DFT results

[TASK on r2SCAN+rVV10 geometries] 2H-MoS2 (P63/mmc) with Re on 3.12% of the Mo sites (5.8×10²⁰ cm⁻³), bulk layered crystal, periodic array of neutral dopants, at the undoped r2SCAN+rVV10 lattice, no spin-orbit coupling (remark: not checked against measurements): doping-induced valence band edge shift (aligned at the host cores) = -0.028 eV, VBM spectral weight = 99 %, rhenium character of the valence band edge = 1.7 %, doping-induced conduction band edge shift (aligned at the host cores) = -0.036 eV, Bloch spectral weight of the CB edge = 96 %, Re character at the bottom of the conduction band = 7.4 %
[DD-PBE0 on HSE06 geometries] HfZrO4 (Pc), W on Hf's site next to a vacancy of Zr, polar orthorhombic phase, Hf and Zr in alternate (001) planes, charge -3, spin 1/2, about C1 symmetry, nucleus: Zr with 7 O at 2.03 to 2.26 Å, 3.75 Å from the atom with the most spin: Voronoi atomic spin population ρ = 0.009 electrons
[LAK on r2SCAN geometries] amorphous In-Ga-Zn oxide (In:Ga:Zn = 1:2:1), O atom (bonded to 3 In and 1 Ga; 3.74 Å from the defect) at an O vacancy holding two H (charge 0; as two H on metals; the missing O was bonded to 2 Ga and 1 Zn; nearest metals Zn at 1.7 Å, Ga at 1.9 Å, Ga at 2.1 Å, Ga at 3.1 Å and Zn at 3.3 Å) (remark: such values missed their lab check; a learned potential made the glass): C_Q(¹⁷O) = 1.53 MHz
[HSE06 + one-dimensional multiphonon theory] β-Ga2O3, Be-for-Ga substitution (BeGa), on Ga bonded to 4 O at 1.84 Å on average, magnetization 1 μB per cell at charge 0 and 0 μB per cell at charge -1 (remark: the carrier changes its orbital on the way; the host also self-traps holes; from an extrapolated curve; near or past the s-wave limit, so it only shows fast capture; such values missed their lab check badly, and real capture can be far faster): direct NMP hole capture cross section, 300 K, charge state -1 = 2e-12 cm², direct NMP hole capture cross section, 150 K, charge state -1 = 4.6e-12 cm², direct NMP hole capture cross section, 450 K, charge state -1 = 1.2e-12 cm², nonradiative hole capture coefficient at 300 K, direct multiphonon emission, for a centre initially in charge state -1 = 1.2e-05 cm³/s, local Arrhenius activation energy of the cross-section for capturing a hole at charge -1, near 300 K = -0.03 eV